DFT results

* Mo₃Si [Fm-3m]: r2SCAN lowest zone-center optical phonon frequency (negative if imaginary) 171.6 cm-1
* In₂Ge₄O₁₁ [P-1]: MACE-MPA-0+D3(BJ) (machine-learned potential) lowest zone-center optical phonon frequency (negative if imaginary) -187.8 cm-1
* HfZrSe₄ [P-3m1], under biaxial strain of +2.25% in the (0001) plane: PBE+D3(BJ) lowest zone-center optical phonon frequency (negative if imaginary) 25.72 cm-1
* B₃NPAs [P3m1]: PET-MAD-S 1.6 (machine-learned potential) lowest zone-center optical phonon frequency (negative if imaginary) 162.6 cm-1
* Mn₃PdNi₄ [Cmmm]: MACE-MPA-0 (machine-learned potential) lowest zone-center optical phonon frequency (negative if imaginary) 118.6 cm-1
* CdZnCl₄, nanosheet, isotropic in-plane strain of +1.2%: LDA lowest zone-center optical phonon frequency (negative if imaginary) 58.20 cm-1
* trigonal Te [P3121], +0.8% biaxial strain in the (0001) plane: r²SCAN+D3(BJ)-ATM lowest zone-center optical phonon frequency (negative if imaginary) 86.04 cm-1
* AlAu [R-3m]: PBE lowest zone-center optical phonon frequency (negative if imaginary) 141.8 cm-1
* MnIn₂O₄ [Fd-3m], under biaxial strain of -1.5% in the (001) plane: PBE lowest zone-center optical phonon frequency (negative if imaginary) 76.05 cm-1
* Sr₂ZrTiO₆ [Fm-3m]: SevenNet-0 (machine-learned potential) lowest zone-center optical phonon frequency (negative if imaginary) -142.2 cm-1
* CdHgSeTe [R3m], under biaxial strain of +3% in the (0001) plane: PBE lowest zone-center optical phonon frequency (negative if imaginary) 25.41 cm-1
* Mg3CuZn2O6 [P3m1]: MACE-MPA-0 (machine-learned potential) lowest zone-center optical phonon frequency (negative if imaginary) 54.21 cm-1